Calculated properties

hybrid DFT (HSE06) gives CdZn2Se3 (No. 156) a formation energy per atom of -0.81 eV atom⁻¹.
MS-B86bl gives YCuO3 (No. 167) a formation energy per atom of -1.89 eV atom⁻¹.
r²SCAN+rVV10 predicts that Y3CoAg2 (P4/mmm) (remark: doubtful: it includes the strain energy of another functional's geometry) has a formation energy per atom of -0.28 eV atom⁻¹.
SevenNet-l3i5 (machine-learned potential) predicts that CuAgGeS3 (No. 8) has a formation energy per atom of -0.27 eV atom⁻¹.
RPA@r²SCAN predicts that Zr2ScNi3 (Immm) has a formation energy per atom of -0.40 eV atom⁻¹.
PET-OMat-S (machine-learned potential) gives CoPd3Au2Sn8 (No. 6) a formation energy per atom of -0.30 eV atom⁻¹.
r²SCAN+rVV10 gives NbW2S2Se4 (No. 156) (remark: doubtful: it includes the strain energy of another functional's geometry) a formation energy per atom of -0.81 eV atom⁻¹.
WC predicts that CrMoO6 (No. 123) (remark: doubtful: it includes the strain energy of another functional's geometry) has a formation energy per atom of -1.56 eV atom⁻¹.
DFT (r2SCAN) predicts that AgCu2TiSe4 (No. 121) has a formation energy per atom of -0.53 eV atom⁻¹.
rVV10 predicts that NiPt5Zn4 (No. 123) has a formation energy per atom of -0.43 eV atom⁻¹.
PET-OMat-S (machine-learned potential) gives Co6BGe2 (No. 189) a formation energy per atom of -0.15 eV atom⁻¹.
AM05 gives Re5Fe (No. 65) (remark: doubtful: it includes the strain energy of another functional's geometry) a formation energy per atom of 0.09 eV atom⁻¹.
DFT-LDA predicts that UCoAs2 (No. 129) (remark: doubtful: it includes the strain energy of another functional's geometry) has a formation energy per atom of -0.54 eV atom⁻¹.
WC predicts that CaHfPb2O6 (No. 99) (remark: doubtful: it includes the strain energy of another functional's geometry) has a formation energy per atom of -2.12 eV atom⁻¹.
PET-MAD-S 1.6 (machine-learned potential) gives GeSn10C3 (R3m) (remark: doubtful: it includes the strain energy of another functional's geometry) a formation energy per atom of 0.63 eV atom⁻¹.
DFT (r2SCAN) gives Ba2SrAlO (No. 123) a formation energy per atom of -1.22 eV atom⁻¹.
DFT (r2SCAN) predicts that CuGa2PSe2 (No. 119) has a formation energy per atom of -0.55 eV atom⁻¹.
RPA@r²SCAN predicts that Au2Ag3 (R-3m) has a formation energy per atom of -0.03 eV atom⁻¹.
TPSS gives Ag2P2S7 (No. 12) (remark: doubtful: it includes the strain energy of another functional's geometry) a formation energy per atom of 0.13 eV atom⁻¹.
DFT (r2SCAN) predicts that V4WRu (P4/mmm) has a formation energy per atom of -0.25 eV atom⁻¹.
PET-MAD-S 1.6 (machine-learned potential) gives Pd2Pt6Zr (No. 44) a formation energy per atom of -0.52 eV atom⁻¹.
AM05 predicts that Cd5MgTe5S (Cm) (remark: doubtful: it includes the strain energy of another functional's geometry) has a formation energy per atom of -0.36 eV atom⁻¹.
PET-OMat-S (machine-learned potential) gives SiGe (No. 119) a formation energy per atom of 0.35 eV atom⁻¹.
DFT (PBEsol) gives TaCu5 (No. 189) a formation energy per atom of 0.09 eV atom⁻¹.
Measurements on NiTe2 (P-3m1) find a formation enthalpy of -21 kcal/mol (298 K). hybrid DFT (HSE06) gives 1T-NiTe2 (remark: doubtful: it includes the strain energy of another functional's geometry) a formation energy per atom of -0.27 eV atom⁻¹.
PET-MAD-S 1.6 (machine-learned potential) predicts that SnSi3C2Ge2 (P-4m2) has a formation energy per atom of 0.14 eV atom⁻¹.
hybrid DFT (HSE06) predicts that CdZnSnSe4 (No. 82) has a formation energy per atom of -0.62 eV atom⁻¹.
hybrid DFT (HSE06) gives La2Pt2Pd2P3 (No. 119) a formation energy per atom of -1.36 eV atom⁻¹.
DFT (PBEsol) gives Cd2Hg3ZnS6 (No. 8) a formation energy per atom of -0.45 eV atom⁻¹.
rSCAN predicts that In3Al2N3As2 (No. 8) (remark: doubtful: it includes the strain energy of another functional's geometry) has a formation energy per atom of -0.39 eV atom⁻¹.
optB86b-vdW predicts that SnMoS4 (No. 8) has a formation energy per atom of -0.55 eV atom⁻¹.
PET-MAD-S 1.6 (machine-learned potential) predicts that GaAl2B2P4N (No. 44) has a formation energy per atom of -0.38 eV atom⁻¹.